| Formula | Space group | Case | Theory | Boron-11 quadrupole coupling constant (QCC) [MHz] | Asymmetry parameter η | Voronoi spin population of the atom [electrons] | s-orbital spin population in the atom's PAW sphere [electrons] | Atomic p spin population ρ_p (PAW sphere) [electrons] |
|---|---|---|---|---|---|---|---|---|
| h-BN | P6_3/mmc | (Al_B + Be_B) complex, at the measured lattice, charge +1, spin 1, about C1 symmetry, nucleus: B with 3 N at 1.42 to 1.44 Å, 3.18 Å from the atom with the most spin | DFT-HSE06 | 3.72 | 0.06 | -0.024 | -0.005 | -0.024 |